Calculations on the reaction O-H* + ZrCl4 → O-ZrCl3* + HCl (first ligand exchange) on OH-covered a-HfO2 with 6.7 OH nm⁻² (1.19 nm² supercell) with r²SCAN+rVV10 (remark: one patch of a glass that a learned potential made; the saddle may be that of another motion) yield a transition-state interatomic distance of the H–Cl bond made in the reaction of 1.30 Å, a transition-state interatomic distance of the Zr–O bond made in the reaction of 1.90 Å, a TS bond length of the O–H bond that is cleaved of 2.33 Å, a TS bond length of the Zr–Cl bond that is cleaved of 3.98 Å and a lower bound on ν‡ (imaginary mode, absolute value) of 219 cm⁻¹.
With r²SCAN+rVV10, we obtain for the reaction O-H* + HfCp2Cl2 → O-Hf(C5H5)2Cl* + HCl (HfCp2Cl2 = dichlorobis(cyclopentadienyl)hafnium) on W native oxide, modeled as a-WO3 with 4.1 OH/nm² (surface cell area 1.46 nm²) (remark: a structure isn't fully relaxed; one patch of a glass that a learned potential made) a d_TS(H–Cl) of the bond formed in the reaction of 1.51 Å, a d_TS(Hf–O) of the bond formed in the reaction of 2.15 Å, a d_TS(O–H) of the bond cleaved in the reaction of 1.28 Å, a d_TS(Hf–Cl) of the bond cleaved in the reaction of 3.67 Å, a lower limit on the imaginary-mode wavenumber at the TS of 525 cm⁻¹ and a zero-point energy correction to the transition-state energy relative to the separated reactants of -0.13 eV.
Calculations on the reaction O-Si(nPr)Cl2* + H → O-Si(nPr)Cl* + HCl (ligand's removal by a hydrogen atom; following O-H* + Si(nPr)Cl3 → O-Si(nPr)Cl2* + HCl; the grafted Si is bonded to one O of the surface) on α-cristobalite SiO2(101) with 4.9 Q3 silanols (single Si-OH) per nm² (1.63 nm² supercell) with r²SCAN+rVV10 yield a transition-state interatomic distance of the H–Cl bond made in the reaction of 1.47 Å, a TS bond length of the Si–Cl bond that is cleaved of 2.38 Å and a lower bound on ν‡ (imaginary mode, absolute value) of 243 cm⁻¹.
With r²SCAN+rVV10, we obtain for the reaction Si-H* + MoO2Cl2 → Si-MoO2Cl* + HCl (ligand exchange on a hydrogen-ended surface) on (2×1)-reconstructed Si0.5Ge0.5(100) surface with each dimer atom capped by a single hydrogen atom (1.22 nm² supercell) (remark: one random arrangement of the alloy) a transition-state interatomic distance of the H–Cl bond made in the reaction of 1.53 Å, a transition-state interatomic distance of the Mo–Si bond made in the reaction of 2.68 Å, a TS bond length of the Si–H bond that is cleaved of 1.89 Å, a TS bond length of the Mo–Cl bond that is cleaved of 2.64 Å and a lower bound on ν‡ (imaginary mode, absolute value) of 493 cm⁻¹.
With r²SCAN+rVV10, we obtain for the reaction H(g) + Cl* → HCl(g) (abstraction by a radical) at a surface Si atom on Cl-terminated Si(111) (1.15 nm² supercell) a transition-state interatomic distance of the H–Cl bond made in the reaction of 1.69 Å, a TS bond length of the Si–Cl bond that is cleaved of 2.21 Å and a lower bound on ν‡ (imaginary mode, absolute value) of 682 cm⁻¹.
Calculations on the reaction N-H* + MoCl5 → N-MoCl4* + HCl on amorphous Si3N4 functionalized with fluorine at 4.3 atoms/nm² and NH at 4.3 groups/nm² (surface cell area 1.16 nm²) with r²SCAN+rVV10 (remark: one patch of a glass that a learned potential made; the slab has a lower form) yield a d_TS(H–Cl) of the bond formed in the reaction of 1.45 Å, a d_TS(Mo–N) of the bond formed in the reaction of 2.02 Å, a d_TS(N–H) of the bond cleaved in the reaction of 1.45 Å, a d_TS(Mo–Cl) of the bond cleaved in the reaction of 2.89 Å, a lower limit on the imaginary-mode wavenumber at the TS of 489 cm⁻¹ and a zero-point energy correction to the transition-state energy relative to the separated reactants of -0.14 eV.
With r²SCAN+rVV10, we obtain for the reaction O-H* + MoO2Cl2 → O-MoO2Cl* + HCl (first ligand exchange) on hexagonal wurtzite ZnO(0001) surface hydroxylated with 5.6 bridge-bonded OH per nm² (1.08 nm² supercell) (remark: the polar slab has an unscreened field) a transition-state interatomic distance of the H–Cl bond made in the reaction of 1.65 Å, a transition-state interatomic distance of the Mo–O bond made in the reaction of 1.85 Å, a TS bond length of the O–H bond that is cleaved of 1.12 Å, a TS bond length of the Mo–Cl bond that is cleaved of 3.26 Å and a lower bound on ν‡ (imaginary mode, absolute value) of 92 cm⁻¹.
Calculations on the reaction O-H* + MoO2Cl2 → O-MoO2Cl* + HCl (first ligand exchange) on 4H-SiC(0001), with one OH on each top Si atom (0.98 nm² supercell) with r²SCAN+rVV10 (remark: on the hexagonally stacked one of this polytype's two terraces) yield a transition-state interatomic distance of the H–Cl bond made in the reaction of 1.65 Å, a transition-state interatomic distance of the Mo–O bond made in the reaction of 1.94 Å, a TS bond length of the O–H bond that is cleaved of 1.09 Å, a TS bond length of the Mo–Cl bond that is cleaved of 2.58 Å and a lower bound on ν‡ (imaginary mode, absolute value) of 38 cm⁻¹.